| Compound | Symmetry | Case | Theory | Result | experiment |
|---|---|---|---|---|---|
| hexagonal scandium nickel gallium germanide (Sc3NiGa3Ge2) | P-62m | - | r²SCAN | mass per unit volume 6.03 g/cm³; signed distance to the hull of all other phases (positive above) -1 meV per atom; cohesion energy 4.39 eV per atom; total density of states (TDOS) at EF 0.48 per eV per atom | - |
| orthorhombic POI3 | Pnma | - | r2SCAN+D4 | mass per unit volume 4.06 g/cm³; signed distance to the hull of all other phases (positive above) 108 meV per atom | - |
| tetragonal praseodymium iron antimonide (Pr6Fe13Sb) | I4/mcm | - | r²SCAN | mass per unit volume 7.13 g/cm³; signed distance to the hull of all other phases (positive above) 27 meV per atom; total density of states (TDOS) at EF 0.70 per eV per atom | - |
| rhombohedral barium hafnium chloride (BaHfCl6) | R-3 | - | PBE | mass per unit volume 3.36 g/cm³; cohesion energy 4.26 eV per atom | - |
| rhombohedral Mg4CN4 | R-3m | - | r²SCAN | mass per unit volume 2.69 g/cm³; signed distance to the hull of all other phases (positive above) 89 meV per atom; cohesion energy 4.49 eV per atom | - |
| trigonal copper scandium sulfide (CuScS2) | P3m1 | - | r2SCAN+rVV10 | mass per unit volume 4.00 g/cm³; signed distance to the hull of all other phases (positive above) -30 meV per atom; cohesion energy 5.12 eV per atom | - |
| TaW4IrB2 | I4/mcm | - | PBE | mass per unit volume 17.22 g/cm³; cohesion energy 7.91 eV per atom; total density of states (TDOS) at EF 0.43 per eV per atom | - |
| hexagonal barium beryllium silicide (BaBeSi) | P6_3/mmc | - | r²SCAN | mass per unit volume 3.96 g/cm³; signed distance to the hull of all other phases (positive above) 129 meV per atom; cohesion energy 3.73 eV per atom; total density of states (TDOS) at EF 0.33 per eV per atom | - |
| tetragonal CuGeO3 | P4/m | - | r²SCAN | mass per unit volume 3.93 g/cm³; signed distance to the hull of all other phases (positive above) 51 meV per atom; cohesion energy 4.60 eV per atom | CuGeO3 (Pmma): density = 5.1 g/cm³ (300 K) |
| tetragonal Li3Rh2In3 intermetallic | I-42d | - | r²SCAN | mass per unit volume 7.27 g/cm³; cohesion energy 3.31 eV per atom; total density of states (TDOS) at EF 0.42 per eV per atom | - |
| orthorhombic Th2Ru2Sn intermetallic | Cmmm | treated as non-magnetic | r²SCAN | mass per unit volume 11.12 g/cm³; cohesion energy 6.16 eV per atom; total density of states (TDOS) at EF 0.541 per eV per atom | - |
| monoclinic holmium cobalt protactinium oxide (Ho2CoPa4O14) | C2 | - | r2SCAN+U | mass per unit volume 9.67 g/cm³; signed distance to the hull of all other phases (positive above) 5 meV per atom | - |
| orthorhombic chromium niobium oxide (CrNbO4) | Pnc2 | - | PBE | mass per unit volume 5.29 g/cm³; signed distance to the hull of all other phases (positive above) 27 meV per atom; cohesion energy 6.29 eV per atom | - |
| monoclinic lithium cobalt platinum oxide (Li4CoPtO6) | C2 | - | r2SCAN+U | mass per unit volume 6.08 g/cm³; signed distance to the hull of all other phases (positive above) 3 meV per atom | - |
| monoclinic Rb(HF)F·H2O | Cc | - | r²SCAN | mass per unit volume 2.71 g/cm³; signed distance to the hull of all other phases (positive above) 40 meV per atom; cohesion energy 3.55 eV per atom | - |
| tetragonal CaB2C4 | I4/mmm | - | r²SCAN | mass per unit volume 3.47 g/cm³; signed distance to the hull of all other phases (positive above) 449 meV per atom; cohesion energy 6.29 eV per atom; total density of states (TDOS) at EF 0.06 per eV per atom | - |
| tetragonal Sc2HfWOs2 intermetallic | P4/mmm | - | r²SCAN | mass per unit volume 13.11 g/cm³; signed distance to the hull of all other phases (positive above) 280 meV per atom; cohesion energy 6.64 eV per atom; total density of states (TDOS) at EF 0.56 per eV per atom | - |
| cubic UTcRuGa intermetallic | F-43m | - | PBE | mass per unit volume 12.48 g/cm³; signed distance to the hull of all other phases (positive above) 28 meV per atom; cohesion energy 5.87 eV per atom; total density of states (TDOS) at EF 1.51 per eV per atom | - |
| tetragonal RuBa3ON4 | I4/mcm | - | r²SCAN | mass per unit volume 5.98 g/cm³; signed distance to the hull of all other phases (positive above) 26 meV per atom; cohesion energy 4.85 eV per atom | - |
| pyrite-type FeO2 | Pa-3 | - | r²SCAN | mass per unit volume 6.02 g/cm³; signed distance to the hull of all other phases (positive above) 200 meV per atom; cohesion energy 4.66 eV per atom | - |
| TiHCl2 | C2/m | - | r2SCAN+U | mass per unit volume 2.44 g/cm³; signed distance to the hull of all other phases (positive above) 151 meV per atom | - |
| hexagonal sodium tin arsenide (NaSnAs) | P6_3mc | - | r²SCAN | mass per unit volume 4.25 g/cm³; signed distance to the hull of all other phases (positive above) 37 meV per atom; cohesion energy 2.78 eV per atom | - |
| MoIrPtAl7 | I4mm | - | r²SCAN | mass per unit volume 6.89 g/cm³; signed distance to the hull of all other phases (positive above) 91 meV per atom; cohesion energy 4.97 eV per atom; total density of states (TDOS) at EF 0.33 per eV per atom | - |
| nevskite (BiSe) | P-3m1 | - | PBE | mass per unit volume 7.45 g/cm³; signed distance to the hull of all other phases (positive above) 5 meV per atom; cohesion energy 2.90 eV per atom; total density of states (TDOS) at EF 0.06 per eV per atom | density = 8.4 g/cm³ (hexagonal) |